First-principles data

HISS predicts that CdPbSn2Te4 (C2/m) has an average electron effective mass of 0.15 m₀.

DFT-PBEsol predicts that Pt substituting for Ti in A15 AuTi3 (1 out of 24) has a D(E) averaged from about 0.4 eV below to about 0.4 eV above E_F of 1.011 states/eV per atom.

DFT-r2SCAN gives a (10-10) slab of IrRh2Sc3Sn3 (P-62m) (19.2-Å-thick slab) a surface energy of 1.47 J m-2.

DFT-r2SCAN predicts that Co4NiRu3 (P-4m2) has a calculated band gap of 0.00 eV.

DFT-PBEsol gives a (101) slab of Ga2TiZr2 (P4/mbm) (8.3-Å-thick slab) a mean NN distance of 2.661 Å, a vertical distance between the film's topmost and bottommost nuclei of 7.242 Å and a minimum atomic pair distance r_min of 2.549 Å.

DFT-PBEsol gives Li substituting for Al in fluorite-type platinum dialuminide (1 out of 16) (remark: doubtful) a substitution energy of 0.92 eV.

DFT-r2SCAN gives Mo substituting for Pt in L12 AgPt3 (1 out of 24) a D(E) averaged from about 0.4 eV below to about 0.4 eV above E_F of 0.745 states/eV per atom.

DFT-HSE06 predicts that a (100) slab of MgSe2Zn (Pmn21) (6.1-Å-thick slab) has a surface energy of 0.45 J m-2.

DFT-HSE06 gives a (11-20) slab of InO3Sc (R3m) (6.8-Å-thick slab) an EA of 3.21 eV.

r²SCAN+D3(BJ) predicts that a (010) slab of Hg2MgTe3 (Cc) (6.9-Å-thick slab) has a surface energy of 0.38 J m-2.

HSEsol predicts that Zn substituting for In in Hf3In3Rh2 (P31m) (1 out of 18) has a D(E) averaged from about 0.4 eV below to about 0.4 eV above E_F of 0.342 states/eV per atom.

DFT-r2SCAN gives a neutral Ru vacancy defect in IrRuSi2Y (I-4m2) (25-site supercell) a D(E) averaged from about 0.4 eV below to about 0.4 eV above E_F of 0.376 states/eV per atom.

r²SCAN+SOC predicts that a (001) slab of AsIrTe (P21/c) (12.4-Å-thick slab) (remark: doubtful: it includes the strain energy of another functional's geometry) has a surface energy of 0.97 J m-2.

MACE-MPA-0 (machine-learned potential) predicts that a neutral Pt vacancy defect (site 2 of 3) in Ca2Pt4Sn3Zn (P-4m2) (30-atom supercell, referenced to the pure elements) has an E_form of 0.75 eV.

DFT-r2SCAN gives a (110) slab of Cr5Mo4 (I4/mmm) (6.3-Å-thick slab) a mean NN distance of 2.482 Å, a vertical distance between the film's topmost and bottommost nuclei of 4.103 Å and a minimum atomic pair distance r_min of 2.362 Å.

DFT-r2SCAN predicts that N2SbU2 (I4/mmm) (remark: doubtful: it includes the strain energy of another functional's geometry) has an enthalpy of formation of -1.52 eV per atom.